{"formula": "CaSc2Si2", "sg": "Cmce", "xc": "DFT-PBEsol", "cell volume per atom [Å³/atom]": 21.0}
{"formula": "Ba2GeP4Si", "sg": "P1, No. 1", "xc": "DFT (r2SCAN)", "cell volume per atom [Å³/atom]": 25.6}